DFT results

Ca₆HfSe₆S₂ (No. 139)
functional: PET-OMAD-S (machine-learned potential)
cell volume per atom: 25.6 Å³ per atom

Ag₂Ge₄As₅P (No. 1)
functional: SevenNet-0 (machine-learned potential)
cell volume per atom: 24.0 Å³ per atom